Calculated properties

Formula  Space group  System  Method  Remark  Result
indium gallium zinc oxide  No. 10  W$_{\mathrm{In}}$–Zn$_{\mathrm{Ga}}$ complex, Ga and Zn ordered in rows, charge 0, spin 1, on the In site with 6 O at a mean 2.19 Å, about Cs symmetry, nucleus: Zn with 4 O at 1.97 to 2.07 Å, part of the defect, 3.62 Å from the atom with the most spin  PBEsol on HSE06 geometries  sensitive to the k-mesh; the isotropic part lacks core polarization  ⁶⁷Zn Fermi contact parameter a 0.56 MHz; ⁶⁷Zn dipolar hyperfine coupling T (A∥ = a$_{iso}$ + 2T) 0.12 MHz
gas-phase dissociative ionization e⁻ + TeCl(NMe2) → TeCl + NMe2⁺ (rearranged) + 2 e⁻  -  -  CCSD(T)//ωB97X-D3(BJ)  not checked against measurements  thermochemical threshold E$_{th}$(0 K) 7.77 eV
bare CoSi2(111), ending in a Si-Co-Si trilayer  -  ordered monolayer of the thiol C18H38S (R-SH → RS* + ½ H2, R = octadecyl)  BEEF-vdW on rev-vdW-DF2 geometries  not checked against measurements; a small difference, which magnifies errors  incremental reaction energy per added molecule (3.28 → 4.10 nm⁻², negative if exothermic) -2.0 eV; incremental reaction energy per added molecule (4.10 → 5.47 nm⁻², negative if exothermic) 7.3 eV
cuprite (red copper oxide)  -  v$_{\mathrm{Cu}}$ defect, net spin 1 μB at charge 0 and 0 μB at charge -1, in a metastable form at charge 0  DD-r2SCAN  from an extrapolated curve; such values missed their lab check  reorganisation energy λ for q = 0, starting at the q = -1 equilibrium geometry 0.05 eV; Huang–Rhys factor on the q = 0 potential energy surface, starting from the q = -1 structure 2.5
clean m-ZrO$_{2}$(001)  -  O atom (in C5H7O2; bonded to C, and to Zr of the surface; accepting an H bond from O) of reacted acetylacetone (enol) (split into C5H7O2 (on Zr) and H (on O)), coverage 0.93 per nm²  r2SCAN on r2SCAN+rVV10 geometries  the surface is metastable, as it has a lower form; other products may be lower  ground-state QTAIM charge of O -1.26 e; Bader charge of O with the core hole (hole charge included) -0.76 e; extra electrons in the adsorbate's Bader volumes with the core hole relative to the ground state (overestimate of charge transfer) 0.20
Si–N bond-breaking reaction of the SiCN model cluster Si(CH$_{3}$)(OH)$_{2}$-NHSiH$_{3}$ with HF and HCl in water  -  3 further explicit waters, etchant at 1 mol/L, its parts already together, an alternative to the lowest path found, direct path with no adduct  PBE0-D3(BJ)/SMD//B3LYP-D4  this method missed its lab check; ωB97M-V's Si-N barriers are far below those from measured etch rates  Gibbs energy of activation at 25 °C taken as the largest increase from the reactants or any preceding minimum 33.6 kJ/mol
a single Cu adatom on Ag(111) under 3% of biaxial compression  -  -  transition-state theory on PBEsol with r2SCAN+rVV10's prefactor  not checked against measurements; only a scale, as the barrier is under 3 kT  single-path hopping rate in the most favorable direction at 25 °C 1.3e+11 s⁻¹; single-path hopping rate in the most favorable direction at 100 °C 2.3e+11 s⁻¹; single-path hopping rate in the most favorable direction at 250 °C 4.2e+11 s⁻¹; single-path hopping rate in the most favorable direction at 400 °C 5.9e+11 s⁻¹
amorphous oxide of Ga and Zn in the atomic ratio 1:1  -  Zn atom (bonded to 5 O and 1 H; to 4 O without the defect; 1.80 Å from the defect) at interstitial H (charge -1; as H on metal; nearest metals Zn at 1.6 Å, Zn at 1.8 Å, Ga at 3.1 Å, Ga at 3.2 Å and Zn at 3.3 Å)  r2SCAN  such values missed their lab check; a learned potential made the glass; usually not the lowest form at this charge  ⁶⁷Zn C_Q -18.5 MHz; EFG tensor asymmetry 0.63